Computed values

Q: What does HSE give for a C–Sb defect pair (C(i)–Sb(Si)) in Si (silicon) (charge +2, spin 1/2, about Cs symmetry, nucleus: Si with 4 Si at 2.34 to 2.36 Å, 3.25 Å from the atom with the most spin, mean of 2 alike) (remark: the isotropic part lacks core polarization)?
A: The ²⁹Si a_iso is -25.6 MHz and the anisotropic ²⁹Si hyperfine constant b (A∥ = a + 2b) is -5.54 MHz.